Computed values

Ti<sub>6</sub>Nb<sub>7</sub>Mo<sub>3</sub>Cu<sub>2</sub> [P4mm] | r2SCAN meta-GGA | formation energy -0.02 eV per atom
Hf<sub>5</sub>NiSb<sub>3</sub> [P6<sub>3</sub>/mcm] | r²SCAN+rVV10 | formation energy -0.61 eV per atom
K<sub>3</sub>FeO<sub>5</sub> [I4/mcm] | r²SCAN+U | formation energy -1.29 eV per atom
LiScTiO4 [Pmc21] | r2SCAN meta-GGA | formation energy -3.31 eV per atom